| compound | system | theory | remark | magnitude of the difference between its faces' vacuum levels [eV] |
|---|---|---|---|---|
| a free-standing (100) film of 6 cation layers cut from monoclinic (P21/c) ZrO2 | with 1 × (O replaced by NH) on each face per 28 Å² cell | LDA on r2SCAN+rVV10 geometries | not checked against measurements; sensitive to the arrangement of H | 0.00 |
| M-phase (P21/c) HfO2 (-111) film with 5 layers of metal ions and vacuum on both sides | adsorbate density 1 HCl/44 Å² on each face | r2SCAN on r2SCAN+rVV10 geometries | not checked against measurements; sensitive to the arrangement of H | 0.00 |